Calculated properties

crystal	space group	case	functional	remark	luminescence band width at 0 K for capture of a hole by the defect with charge -2 [eV]
monoclinic HfO2	P21/c	interstitial H next to interstitial H, net spin 1 μB at charge -1 and 0 μB at charge -2, in a metastable form at charge -2	HSE	one charge is never the lowest (negative U); the pair isn't bound at some charges; one vibration describes it poorly; the host also self-traps holes; such values missed their lab check	0.47